DFT results

compound & space group & system & method & remark & result \\
\hline
SrAgZnGa & Cm & - & hybrid DFT (HSE06) & - & electronic DOS in a window of about ±0.4 eV centered on the Fermi energy 0.385 states/eV per atom \\
BaCaLa₂Cu & P4/mmm & - & optB88-vdW & - & electronic DOS in a window of about ±0.2 eV centered on the Fermi energy 1.421 states/eV per atom \\
ordered W₀.₅Mo₀.₅Si₁.₇₅Ge₀.₂₅ & I4mm & at 3 GPa & DFT (PBEsol) & without LO-TO splitting & highest phonon wavenumber at q = 0 (without LO–TO splitting) 440 1/cm \\
ZrTi₄VN₆ & R3 & - & PET-OMat-S (machine-learned potential) & - & arithmetic mean of the Voigt and Reuss shear moduli 118.3 GPa; polycrystalline Young's modulus (Hill) 306.6 GPa; elastic tensor component C11 456.5 GPa; elastic tensor component C12 160.6 GPa; elastic tensor component C13 122.2 GPa; elastic tensor component C33 525.8 GPa \\
Sc₃As₂S & Immm & -1% biaxial strain in the (100) plane & MS0 & - & calculated bandgap energy 0.00 eV \\
SrLuCuSe₂S & Cmc2₁ & - & DFT (PBEsol) & - & vL (polycrystal) 3.669 km s⁻¹; polycrystalline transverse sound velocity 1.901 km s⁻¹; Debye temperature derived from elastic moduli 225.5 K \\
IrRh & R-3m & - & DFT (PBEsol) & - & average volume per atom 13.8 Å³/atom \\
CaPdSb₂O₆ & R3 & - & DFT (r2SCAN) & doubtful: this method may have relaxed the cell to another structure than the given one & arithmetic mean of the Voigt and Reuss shear moduli 19.89 GPa; polycrystalline Young's modulus (Hill) 52.33 GPa; elastic tensor component C11 121.7 GPa; elastic tensor component C12 52.03 GPa; elastic tensor component C13 20.71 GPa \\
Ca₂Al₂S₂Se₃ & P-3m1 & - & rVV10 & - & reciprocal of the direction-averaged inverse hole effective mass 0.631 m_e; arithmetic mean of the Voigt and Reuss shear moduli 19.44 GPa; polycrystalline Young's modulus (Hill) 49.90 GPa; elastic tensor component C11 80.28 GPa; elastic tensor component C12 29.92 GPa \\
Pt2CoAl3 & P4/mmm & +1.5% uniaxial strain along [110] & PET-OMAD-S (machine-learned potential) & - & strain-induced change in total energy 1.543 meV atom⁻¹; uniaxial stress (tension positive) 2.510 GPa \\
HfTi₂C₃ & P-3m1 & - & optB88-vdW & - & average volume per atom 13.2 Å³/atom \\
CaAl₂S₄ & I422 & - & HSE06+BSE & - & refractive index n at 589 nm with electron-hole interaction 2.422 \\